Relaxed structures from a DFT study of O3 adsorbed on α-cristobalite SiO2(101) with 4.9 Si-H per nm²

They can include metastable forms and reference structures, such as a clean host or a free molecule. Learned potentials proposed many of the starting structures, and made any amorphous part.

A slab (H16O59Si32), relaxed in r2SCAN+rVV10 with the first 40 atoms held:
107
Lattice="12.8567 0 0 -2.0524 12.6918 0 0 0 25" pbc="T T F"
H 7.08 2.814 5
H 3.353 5.987 5
H -0.375 9.16 5
H 8.755 12.333 5
H 1.73 0.184 5.474
H 10.859 3.357 5.474
H 7.132 6.53 5.474
H 3.405 9.703 5.474
O 5.86 1.102 6.332
O 2.133 4.275 6.332
O 11.262 7.448 6.332
O 7.535 10.621 6.332
Si 6.589 2.542 6.355
Si 2.862 5.715 6.355
Si -0.866 8.888 6.355
Si 8.264 12.061 6.355
Si 2.254 0.294 6.843
O 9.267 0.518 6.773
Si 11.383 3.467 6.843
O 5.539 3.691 6.773
Si 7.656 6.64 6.843
O 1.812 6.864 6.773
Si 3.929 9.813 6.843
O 10.941 10.037 6.773
O 0 2.816 6.898
O 9.129 5.989 6.898
O 5.402 9.162 6.898
O 1.675 12.335 6.898
Si 5.232 0.017 7.345
O 2.383 1.84 7.29
Si 1.505 3.19 7.345
O 11.512 5.013 7.29
Si 10.634 6.363 7.345
O 7.785 8.186 7.29
Si 6.907 9.536 7.345
O 4.058 11.358 7.29
O 7.806 2.577 7.414
O 4.078 5.75 7.414
O 0.351 8.923 7.414
O 9.48 12.096 7.414
Si 9.104 1.718 7.846
Si 5.376 4.892 7.844
Si 1.65 8.065 7.844
Si 10.778 11.238 7.846
O 10.408 2.674 7.865
O 6.68 5.848 7.865
O 2.954 9.019 7.866
O -0.774 12.192 7.865
O 5.27 0.656 8.829
O 1.54 3.82 8.834
O 10.682 6.991 8.835
O 6.906 10.168 8.829
O 8.907 1.126 9.332
O 5.178 4.294 9.328
O 1.45 7.465 9.327
O 10.583 10.645 9.336
Si 4.727 0.394 10.324
O 0.246 2.113 10.332
Si 0.987 3.548 10.323
O 9.355 5.309 10.331
Si 10.121 6.729 10.321
Si 6.394 9.936 10.342
O 1.949 11.642 10.341
O 5.677 8.489 10.408
O 3.67 1.546 10.73
O -0.059 4.709 10.736
O 9.093 7.906 10.722
O 5.358 11.098 10.749
Si 9.525 1.293 10.817
Si 5.792 4.457 10.814
Si 2.077 7.623 10.809
Si -1.633 10.799 10.814
O 10.991 0.621 10.892
O 7.26 3.79 10.894
O 3.544 6.944 10.86
O -0.161 10.145 10.867
O 9.68 2.852 11.223
O 5.945 6.014 11.223
O 2.236 9.176 11.22
O -1.512 12.35 11.249
Si 12.499 1.002 11.345
Si 8.767 4.183 11.337
Si 5.034 7.344 11.335
O 7.685 10.037 11.309
Si 1.345 10.52 11.338
O 5.935 0.456 11.393
O 2.193 3.59 11.399
O 11.319 6.754 11.409
Si 3.506 2.737 11.824
O 4.805 3.7 11.84
Si -0.214 5.905 11.822
O 1.086 6.865 11.833
Si 8.923 9.126 11.77
Si 5.183 12.286 11.845
O 8.542 0.551 11.856
O 10.274 10.002 11.854
H 12.534 1.51 12.724
H 8.806 4.684 12.72
H 1.366 11.01 12.723
O 4.936 7.803 12.925
H 3.321 2.194 13.173
H -0.397 5.371 13.177
O 5.697 9.02 13.171
H 4.981 11.768 13.197
O 8.518 8.574 13.254
H 6.55 8.665 13.482
H 9.178 8.101 13.765

A slab (H16O59Si32), relaxed in r2SCAN+rVV10 with the first 40 atoms held:
107
Lattice="12.8567 0 0 -2.0524 12.6918 0 0 0 25" pbc="T T F"
H 7.08 2.814 5
H 3.353 5.987 5
H -0.375 9.16 5
H 8.755 12.333 5
H 1.73 0.184 5.474
H 10.859 3.357 5.474
H 7.132 6.53 5.474
H 3.405 9.703 5.474
O 5.86 1.102 6.332
O 2.133 4.275 6.332
O 11.262 7.448 6.332
O 7.535 10.621 6.332
Si 6.589 2.542 6.355
Si 2.862 5.715 6.355
Si -0.866 8.888 6.355
Si 8.264 12.061 6.355
Si 2.254 0.294 6.843
O 9.267 0.518 6.773
Si 11.383 3.467 6.843
O 5.539 3.691 6.773
Si 7.656 6.64 6.843
O 1.812 6.864 6.773
Si 3.929 9.813 6.843
O 10.941 10.037 6.773
O 0 2.816 6.898
O 9.129 5.989 6.898
O 5.402 9.162 6.898
O 1.675 12.335 6.898
Si 5.232 0.017 7.345
O 2.383 1.84 7.29
Si 1.505 3.19 7.345
O 11.512 5.013 7.29
Si 10.634 6.363 7.345
O 7.785 8.186 7.29
Si 6.907 9.536 7.345
O 4.058 11.358 7.29
O 7.806 2.577 7.414
O 4.078 5.75 7.414
O 0.351 8.923 7.414
O 9.48 12.096 7.414
Si 9.104 1.719 7.845
Si 5.376 4.892 7.844
Si 1.649 8.065 7.845
Si 10.778 11.238 7.844
O 10.408 2.672 7.865
O 6.68 5.846 7.865
O 2.953 9.019 7.865
O -0.774 12.192 7.865
O 5.267 0.641 8.836
O 1.538 3.814 8.837
O 10.671 6.992 8.834
O 6.938 10.161 8.836
O 8.9 1.125 9.33
O 5.166 4.3 9.329
O 1.445 7.471 9.33
O 10.575 10.643 9.329
Si 4.707 0.358 10.32
O 0.235 2.102 10.326
Si 0.98 3.536 10.323
O 9.379 5.268 10.313
Si 10.112 6.707 10.319
O 5.63 8.448 10.32
Si 6.377 9.881 10.322
O 1.909 11.616 10.318
O 3.657 1.513 10.734
O -0.062 4.694 10.742
O 9.063 7.862 10.737
O 5.333 11.039 10.741
Si 9.509 1.272 10.82
Si 5.792 4.45 10.812
Si 2.055 7.619 10.819
Si -1.673 10.791 10.819
O 10.979 0.606 10.892
O 7.262 3.793 10.861
O 3.522 6.951 10.895
O -0.205 10.125 10.895
O 5.927 5.999 11.25
Si 12.485 0.995 11.342
O 9.656 2.821 11.256
Si 8.764 4.17 11.337
Si 5.029 7.343 11.342
O 2.202 9.171 11.251
Si 1.304 10.514 11.34
O -1.526 12.343 11.252
O 5.908 0.392 11.402
O 2.189 3.566 11.399
O 11.316 6.744 11.398
O 7.583 9.907 11.399
O 8.526 0.497 11.836
Si 3.501 2.712 11.815
O 4.809 3.664 11.827
Si -0.231 5.891 11.827
O 1.07 6.852 11.84
Si 8.897 9.057 11.823
O 10.196 10.022 11.835
Si 5.17 12.233 11.83
H 12.518 1.51 12.72
H 8.805 4.702 12.706
H 5.065 7.86 12.718
H 1.339 11.035 12.715
H 3.33 2.182 13.174
H -0.416 5.354 13.179
H 8.716 8.52 13.176
H 4.986 11.695 13.181
O 6.995 2.425 13.658
O 6.336 4.422 14.139
O 6.365 3.199 14.428

A slab (H16O59Si32), relaxed in r2SCAN+rVV10 with the first 40 atoms held:
107
Lattice="12.8567 0 0 -2.0524 12.6918 0 0 0 25" pbc="T T F"
H 7.08 2.814 5
H 3.353 5.987 5
H -0.375 9.16 5
H 8.755 12.333 5
H 1.73 0.184 5.474
H 10.859 3.357 5.474
H 7.132 6.53 5.474
H 3.405 9.703 5.474
O 5.86 1.102 6.332
O 2.133 4.275 6.332
O 11.262 7.448 6.332
O 7.535 10.621 6.332
Si 6.589 2.542 6.355
Si 2.862 5.715 6.355
Si -0.866 8.888 6.355
Si 8.264 12.061 6.355
Si 2.254 0.294 6.843
O 9.267 0.518 6.773
Si 11.383 3.467 6.843
O 5.539 3.691 6.773
Si 7.656 6.64 6.843
O 1.812 6.864 6.773
Si 3.929 9.813 6.843
O 10.941 10.037 6.773
O 0 2.816 6.898
O 9.129 5.989 6.898
O 5.402 9.162 6.898
O 1.675 12.335 6.898
Si 5.232 0.017 7.345
O 2.383 1.84 7.29
Si 1.505 3.19 7.345
O 11.512 5.013 7.29
Si 10.634 6.363 7.345
O 7.785 8.186 7.29
Si 6.907 9.536 7.345
O 4.058 11.358 7.29
O 7.806 2.577 7.414
O 4.078 5.75 7.414
O 0.351 8.923 7.414
O 9.48 12.096 7.414
Si 9.104 1.719 7.845
Si 5.376 4.892 7.845
Si 1.649 8.065 7.845
Si 10.778 11.238 7.845
O 10.408 2.673 7.865
O 6.681 5.846 7.865
O 2.953 9.018 7.865
O -0.774 12.192 7.865
O 5.267 0.645 8.834
O 1.539 3.816 8.836
O 10.665 6.991 8.835
O 6.941 10.162 8.836
O 8.901 1.125 9.33
O 5.174 4.3 9.331
O 1.447 7.464 9.328
O 10.57 10.647 9.33
Si 4.703 0.369 10.32
O 0.224 2.109 10.322
Si 0.976 3.539 10.321
O 9.356 5.286 10.327
Si 10.104 6.718 10.321
O 5.634 8.459 10.331
Si 6.383 9.891 10.324
O 1.901 11.63 10.318
O 3.663 1.534 10.731
O -0.067 4.701 10.732
O 9.066 7.88 10.737
O 5.342 11.054 10.734
Si 9.508 1.281 10.82
Si 5.781 4.454 10.82
Si 2.06 7.628 10.814
Si -1.671 10.8 10.817
O 10.974 0.611 10.902
O 7.248 3.785 10.9
O 3.526 6.959 10.898
O -0.204 10.136 10.882
O 9.657 2.834 11.244
O 5.932 6.006 11.248
O 2.204 9.182 11.226
O -1.526 12.352 11.247
Si 12.483 1.002 11.342
Si 8.756 4.176 11.343
Si 5.033 7.35 11.347
Si 1.302 10.521 11.339
O 5.905 0.399 11.401
O 2.177 3.57 11.403
O 11.313 6.75 11.395
O 7.588 9.924 11.401
O 8.517 0.521 11.841
Si 3.495 2.723 11.823
O 4.79 3.691 11.839
Si -0.233 5.897 11.816
O 1.075 6.853 11.835
Si 8.901 9.073 11.828
O 10.202 10.034 11.841
Si 5.168 12.244 11.825
H 12.523 1.519 12.719
H 8.795 4.688 12.722
H 5.067 7.861 12.725
H 1.346 11.046 12.711
H 3.315 2.181 13.174
H -0.411 5.365 13.172
H 8.717 8.533 13.178
H 4.987 11.702 13.176
O -0.179 8.663 13.705
O 1.872 8.433 14.329
O 0.654 8.209 14.535

A slab (H16O59Si32), relaxed in r2SCAN+rVV10 with the first 40 atoms held:
107
Lattice="12.8567 0 0 -2.0524 12.6918 0 0 0 25" pbc="T T F"
H 7.08 2.814 5
H 3.353 5.987 5
H -0.375 9.16 5
H 8.755 12.333 5
H 1.73 0.184 5.474
H 10.859 3.357 5.474
H 7.132 6.53 5.474
H 3.405 9.703 5.474
O 5.86 1.102 6.332
O 2.133 4.275 6.332
O 11.262 7.448 6.332
O 7.535 10.621 6.332
Si 6.589 2.542 6.355
Si 2.862 5.715 6.355
Si -0.866 8.888 6.355
Si 8.264 12.061 6.355
Si 2.254 0.294 6.843
O 9.267 0.518 6.773
Si 11.383 3.467 6.843
O 5.539 3.691 6.773
Si 7.656 6.64 6.843
O 1.812 6.864 6.773
Si 3.929 9.813 6.843
O 10.941 10.037 6.773
O 0 2.816 6.898
O 9.129 5.989 6.898
O 5.402 9.162 6.898
O 1.675 12.335 6.898
Si 5.232 0.017 7.345
O 2.383 1.84 7.29
Si 1.505 3.19 7.345
O 11.512 5.013 7.29
Si 10.634 6.363 7.345
O 7.785 8.186 7.29
Si 6.907 9.536 7.345
O 4.058 11.358 7.29
O 7.806 2.577 7.414
O 4.078 5.75 7.414
O 0.351 8.923 7.414
O 9.48 12.096 7.414
Si 9.104 1.719 7.845
Si 5.376 4.892 7.844
Si 1.649 8.065 7.844
Si 10.778 11.238 7.844
O 10.408 2.673 7.865
O 6.68 5.846 7.866
O 2.953 9.019 7.865
O -0.774 12.192 7.865
O 5.267 0.643 8.835
O 1.539 3.818 8.834
O 10.669 6.99 8.835
O 6.936 10.162 8.836
O 8.9 1.127 9.33
O 5.169 4.299 9.33
O 1.445 7.47 9.329
O 10.576 10.643 9.329
Si 4.711 0.362 10.322
O 0.251 2.101 10.329
Si 0.986 3.539 10.323
O 9.371 5.264 10.311
Si 10.108 6.702 10.32
O 5.634 8.442 10.317
Si 6.376 9.879 10.322
O 1.909 11.623 10.323
O 3.666 1.523 10.734
O -0.061 4.693 10.742
O 9.06 7.856 10.739
O 5.328 11.03 10.745
Si 9.515 1.269 10.818
Si 5.786 4.448 10.815
Si 2.054 7.621 10.818
Si -1.671 10.789 10.818
O 10.988 0.613 10.881
O 7.255 3.787 10.887
O 3.521 6.951 10.894
O -0.202 10.124 10.892
O 2.204 9.172 11.247
Si 12.492 0.996 11.341
O 9.653 2.819 11.261
Si 8.763 4.168 11.341
O 5.925 5.997 11.257
Si 5.028 7.343 11.341
Si 1.305 10.516 11.341
O -1.523 12.34 11.252
O 5.918 0.396 11.396
O 2.198 3.58 11.393
O 11.31 6.735 11.4
O 7.584 9.906 11.397
O 8.541 0.479 11.829
Si 3.501 2.717 11.821
O 4.812 3.669 11.842
Si -0.231 5.889 11.828
O 1.067 6.855 11.837
Si 8.897 9.056 11.822
O 10.198 10.017 11.832
Si 5.173 12.231 11.831
H 12.521 1.51 12.719
H 8.802 4.711 12.706
H 5.063 7.865 12.715
H 1.34 11.032 12.717
H 3.313 2.18 13.173
H -0.411 5.353 13.18
H 8.716 8.521 13.176
H 4.986 11.696 13.183
O 7.222 2.289 13.675
O 6.425 3.079 14.251
O 5.418 2.59 14.819

A slab (H16O59Si32), relaxed in r2SCAN+rVV10 with the first 40 atoms held:
107
Lattice="12.8567 0 0 -2.0524 12.6918 0 0 0 25" pbc="T T F"
H 7.08 2.814 5
H 3.353 5.987 5
H -0.375 9.16 5
H 8.755 12.333 5
H 1.73 0.184 5.474
H 10.859 3.357 5.474
H 7.132 6.53 5.474
H 3.405 9.703 5.474
O 5.86 1.102 6.332
O 2.133 4.275 6.332
O 11.262 7.448 6.332
O 7.535 10.621 6.332
Si 6.589 2.542 6.355
Si 2.862 5.715 6.355
Si -0.866 8.888 6.355
Si 8.264 12.061 6.355
Si 2.254 0.294 6.843
O 9.267 0.518 6.773
Si 11.383 3.467 6.843
O 5.539 3.691 6.773
Si 7.656 6.64 6.843
O 1.812 6.864 6.773
Si 3.929 9.813 6.843
O 10.941 10.037 6.773
O 0 2.816 6.898
O 9.129 5.989 6.898
O 5.402 9.162 6.898
O 1.675 12.335 6.898
Si 5.232 0.017 7.345
O 2.383 1.84 7.29
Si 1.505 3.19 7.345
O 11.512 5.013 7.29
Si 10.634 6.363 7.345
O 7.785 8.186 7.29
Si 6.907 9.536 7.345
O 4.058 11.358 7.29
O 7.806 2.577 7.414
O 4.078 5.75 7.414
O 0.351 8.923 7.414
O 9.48 12.096 7.414
Si 9.104 1.719 7.845
Si 5.376 4.892 7.844
Si 1.65 8.065 7.846
Si 10.777 11.24 7.842
O 10.408 2.673 7.865
O 6.68 5.846 7.864
O 2.953 9.02 7.864
O -0.773 12.19 7.866
O 5.266 0.645 8.835
O 1.535 3.811 8.838
O 10.668 6.994 8.833
O 6.952 10.149 8.836
O 8.906 1.128 9.332
O 5.17 4.293 9.325
O 1.45 7.479 9.334
O 10.551 10.664 9.332
Si 4.69 0.352 10.311
O 0.214 2.103 10.32
Si 0.966 3.535 10.32
O 9.333 5.298 10.309
Si 10.096 6.722 10.316
Si 6.383 9.9 10.324
O 1.884 11.614 10.275
O 5.611 8.483 10.355
O 3.646 1.509 10.735
O -0.072 4.698 10.732
O 9.063 7.891 10.727
O 5.375 11.106 10.678
Si 9.501 1.3 10.825
Si 5.774 4.456 10.815
Si 2.044 7.632 10.831
Si -1.696 10.805 10.818
O 10.961 0.616 10.927
O 7.241 3.787 10.901
O 3.514 6.978 10.923
O -0.227 10.144 10.87
O 9.663 2.856 11.23
O 5.916 6.01 11.23
Si 8.749 4.19 11.335
O 2.168 9.186 11.261
Si 1.28 10.524 11.304
O -1.535 12.353 11.277
O 5.877 0.369 11.406
Si 12.472 1.01 11.354
O 2.168 3.554 11.402
O 11.296 6.737 11.399
Si 5.026 7.36 11.369
O 7.585 9.932 11.402
O 8.487 0.571 11.845
Si 3.49 2.712 11.816
O 4.783 3.681 11.826
Si -0.245 5.89 11.823
O 1.051 6.857 11.836
Si 8.888 9.072 11.83
O 10.19 10.035 11.847
Si 5.176 12.259 11.787
H 12.527 1.536 12.727
H 8.794 4.706 12.711
H 5.084 7.837 12.754
O 1.337 11.103 12.835
H 0.65 11.722 13.094
H 3.313 2.168 13.169
H -0.427 5.346 13.172
H 8.708 8.52 13.175
O 4.073 10.615 13.168
O 5.076 11.677 13.329
H 3.261 11.05 13.483
